Calculated properties

vdW-DF-cx gives a neutral Ti vacancy defect in Ti$_3$Cu$_4$Si$_2$ [P$\bar{6}$2m, no. 189] (27 atoms per supercell, pure elements as reference) (remark: doubtful: it includes the strain energy of another functional's geometry) a formation energy of 3.4 eV. HSE06 gives neutral interstitial Cs in CsKMg$_2$Sb$_2$ [P4mm, no. 99] (24 atoms per supercell, pure elements as reference) (remark: doubtful: it includes the strain energy of another functional's geometry) a formation energy of 2.5 eV. MACE-MPA-0 (machine-learned potential) predicts that neutral interstitial Mg in SrMgIrO$_6$ [P312, no. 149] (27 atoms per supercell, pure elements as reference) has a formation energy of -5.5 eV. PET-OMat-S (machine-learned potential) predicts that neutral interstitial Ge in Ge$_7$Si [Pm, no. 6] (64-atom cell, Ge-rich growth conditions) has a formation energy of 2.5 eV. rev-vdW-DF2 gives a neutral Sc vacancy defect (next to 6 Hf and 6 Sc) in Sc$_7$Hf$_2$ [P$\bar{3}$1m, no. 162] (27-atom cell, Sc-rich growth conditions) (remark: doubtful: it includes the strain energy of another functional's geometry) a formation energy of 2.3 eV. MACE-MPA-0 (machine-learned potential) predicts that a neutral Pd vacancy defect (site 3 of 4) in CrPd$_9$Cu$_2$ [P4/mmm, no. 123] (48 atoms per supercell, pure elements as reference) (remark: not the ground state) has a formation energy of 1.3 eV. r2SCAN gives a neutral W interstitial in YW4O12 [I4/mmm] (34-atom cell, from the pure elements) a formation energy of 5.1 eV. PBEsol predicts that neutral antisite N on the As sublattice (site 2 of 2) in GaAl$_2$N$_2$As [P3m1, no. 156] (48 atoms per supercell, pure elements as reference) has a formation energy of -1.6 eV. LDA predicts that neutral antisite Ga on the Al sublattice in Ga$_3$AlP$_4$ [I2$_1$2$_1$2$_1$, no. 24] (32 atoms per supercell, pure elements as reference) (remark: doubtful: it includes the strain energy of another functional's geometry) has a formation energy of 0.4 eV. HSE06 predicts that neutral antisite Se on the In sublattice in a sheet of InSe$_2$ (24-atom cell, In-rich growth conditions) (remark: doubtful: it includes the strain energy of another functional's geometry) has a formation energy of 3.7 eV. r2SCAN predicts that a neutral O vacancy defect (next to 1 Al and 3 Ga) in CuGa$_4$AlO$_8$ [F$\bar{4}$3m, no. 216] (28 atoms per supercell, pure elements as reference) has a formation energy of 6.1 eV. PBEsol predicts that neutral antisite Mg on the S sublattice in kononovite (NaMgSO$_4$F) (32 atoms per supercell, pure elements as reference) has a formation energy of 6.5 eV. HSE06 gives a neutral Li vacancy defect in LiAg$_3$Br$_4$ [I$\bar{4}$2m, no. 121] (32 atoms per supercell, pure elements as reference) (remark: doubtful: it includes the strain energy of another functional's geometry) a formation energy of 4.2 eV. PBEsol gives neutral C in an interstitial position in Pd$_2$O$_3$ [Cmmm, no. 65] (30-atom cell, Pd-rich growth conditions) a formation energy of 1.9 eV. HSE06 gives neutral antisite In on the Ga sublattice (site 4 of 4) in In$_2$Ga$_2$P$_3$As [P1, no. 1] (32 atoms per supercell, pure elements as reference) (remark: doubtful: it includes the strain energy of another functional's geometry) a formation energy of 0.4 eV. r2SCAN gives neutral antisite Ge on the Ni sublattice in BaNiRuGe$_2$ [I$\bar{4}$m2, no. 119] (25 atoms per supercell, pure elements as reference) a formation energy of 1.8 eV. MACE-MPA-0 (machine-learned potential) gives neutral interstitial P in YRh$_3$P [I4mm, no. 107] (25 atoms per supercell, pure elements as reference) a formation energy of 0.7 eV. PBEsol predicts that a neutral Y vacancy defect (next to 3 S and 3 Se) in Y$_6$Se$_2$S$_3$ [P$\bar{1}$, no. 2] (33 atoms per supercell, pure elements as reference) (remark: doubtful: it relaxed to a cell whose proportions differ from the given one's by over 8%) has a formation energy of 1.8 eV. r²SCAN+rVV10 predicts that a neutral Se vacancy defect (site 1 of 4) in Hf$_3$ZrS$_2$Se$_6$ [Cm, no. 8] (36 atoms per supercell, pure elements as reference) (remark: doubtful: it includes the strain energy of another functional's geometry) has a formation energy of 3.6 eV. r2SCAN predicts that a neutral In vacancy defect (site 1 of 5) in In$_5$GaAs$_6$ [P3m1, no. 156] (36 atoms per supercell, pure elements as reference) (remark: doubtful) has a formation energy of 3.7 eV. HSE06 predicts that a neutral N vacancy defect (site 3 of 8) in In$_3$GaN$_4$ [Cm, no. 8] (32 atoms per supercell, pure elements as reference) (remark: doubtful: it includes the strain energy of another functional's geometry) has a formation energy of 2.0 eV. optB88-vdW predicts that a neutral Al interstitial in SrPtCuAl5 [Imm2] (32-atom cell, from the pure elements) (remark: doubtful: it includes the strain energy of another functional's geometry) has a formation energy of 2.2 eV. PBEsol gives neutral antisite Ti on the Zr sublattice (Ti_Zr) (site 1 of 2) in RuTiZr2N4 [P2_1/m] (relative to the pure elements, supercell of 32 atoms) a formation energy of 0.1 eV. PBEsol predicts that neutral interstitial Ca in Ca$_6$MgGa [I4/mmm, no. 139] (32 atoms per supercell, pure elements as reference) (remark: doubtful: a label or description may not fit the structure that was computed) has a formation energy of 1.1 eV. r2SCAN predicts that a neutral Sn vacancy defect (site 5 of 5) in Sn$_5$C$_3$Ge$_2$ [P3m1, no. 156] (30 atoms per supercell, pure elements as reference) has a formation energy of -0.1 eV. r²SCAN+D4 gives a neutral Te vacancy defect (next to 3 Hg and 1 Zn) in MgHgZn$_2$Te$_4$ [P3m1, no. 156] (32 atoms per supercell, pure elements as reference) a formation energy of 1.9 eV. PBEsol predicts that a neutral W vacancy defect (next to 5 Mo and 3 W) in W$_4$Mo$_3$ [R3m, no. 160] (28-atom cell, Mo-rich growth conditions) has a formation energy of 3.2 eV. r2SCAN predicts that a neutral Fe vacancy defect in Na$_2$NiFeF$_7$ [Imma, no. 74] (44 atoms per supercell, pure elements as reference) (remark: not the ground state; doubtful: it includes the strain energy of another functional's geometry) has a formation energy of 9.2 eV. rVV10 gives a neutral Pd vacancy defect in MnPd$_2$O$_6$ [P$\bar{3}$1m, no. 162] (27 atoms per supercell, pure elements as reference) a formation energy of 3.3 eV. r2SCAN gives a neutral Pd vacancy defect (site 1 of 5) in CrPd$_{12}$Bi$_3$ [P4/mmm, no. 123] (32 atoms per supercell, pure elements as reference) a formation energy of 1.8 eV. r2SCAN predicts that a neutral As-on-Ga antisite in InGa2AlAs4 [C2/m] (32-atom cell, from the pure elements) has a formation energy of 0.5 eV. HSE06 gives neutral antisite Pd on the Ni sublattice in PdNi$_3$GeSi$_3$ [R3, no. 146] (32 atoms per supercell, pure elements as reference) (remark: doubtful: it includes the strain energy of another functional's geometry) a formation energy of 0.0 eV.